Ga2AlN2As [P3m1], Cd_Al (3-fold site), 1 in 6
functional: PET-MAD-S 1.6 (machine-learned potential)
energy of substitution: 1.35 eV

Ta5Nb2MoC8 [C2/m], Ti substituting for Ta (site 1 of 4), 1 in 10
functional: HSE06 hybrid DFT
remark: doubtful: it includes the strain energy of another functional's geometry
energy of substitution: -0.89 eV